Mg4Cd2TeSe5 (P1)
functional: GGA-PBEsol
electron band mass: 0.16 m₀

Ca$_{6}$SnO$_{8}$ (Fm$\bar{3}$m)
functional: GGA-PBEsol
electron band mass: 0.41 m₀

Al$_{4}$NAs$_{2}$P (I$\bar{4}$)
functional: r²SCAN
electron band mass: 0.24 m₀

GaB$_{2}$P$_{2}$Sb (P3m1)
functional: MS0
electron band mass: 0.33 m₀